Simulation summary

| crystal | symmetry | case | method | remark | ordinary weak-field Hall coefficient at 295 K (negative if electron-like) (field along a) [×10⁻¹⁰ m³/C] | ordinary weak-field Hall coefficient at 295 K (negative if electron-like) (field along c) [×10⁻¹⁰ m³/C] | ordinary weak-field Hall coefficient at 295 K (negative if electron-like) (averaged over directions) [×10⁻¹⁰ m³/C] |
|---|---|---|---|---|---|---|---|
| Nb₅Ge₃ | P6₃/mcm | r2SCAN structure | LAK + Boltzmann transport with a constant mean free path | the same calculation in r2SCAN missed its lab check; the mean Hall coefficient's sign depends on the scattering that is assumed | 7.96 | -11.9 | 1.35 |
| ZrAl3-type Pd₃Tl | - | r2SCAN structure | r2SCAN with spin–orbit coupling + Boltzmann transport with a constant relaxation time | the same calculation in r2SCAN missed its lab check on Hall coefficients for a constant mean free path | 13.7 | -0.327 | 9.01 |